Simulation summary

1. gas-phase reaction Mg(dmae)2 → Mg(dmae) + dmae, dmae: 2-dimethylaminoethoxo: PBE0-D3(BJ) Mg-O distance to the leaving ligand in the reactant 1.881 Å, Mg-N distance to the leaving ligand in the reactant 2.178 Å, total Wiberg-Mayer bond order to the leaving ligand 0.35, Bader charge on the leaving ligand in the reactant -0.86 e, electronic dissociation energy to unrelaxed fragments 502 kJ/mol
2. gas-phase reaction MgCp(OEt) → MgCp + OEt: PBE0-D3(BJ) Mg-O distance to the leaving ligand in the reactant 1.768 Å, total Wiberg-Mayer bond order to the leaving ligand 0.33, relaxed force constant of the bond that breaks 304 N/m, Bader charge on the leaving ligand in the reactant -0.89 e, electronic dissociation energy to unrelaxed fragments 386 kJ/mol
3. gas-phase reaction MgCp2(OH2) → MgCp2 + H2O: PBE0-D3(BJ) Mg-O distance to the leaving ligand in the reactant 2.121 Å, total Wiberg-Mayer bond order to the leaving ligand 0.14, relaxed force constant of the bond that breaks 50 N/m, Bader charge on the leaving ligand in the reactant -0.03 e, electronic dissociation energy to unrelaxed fragments 67 kJ/mol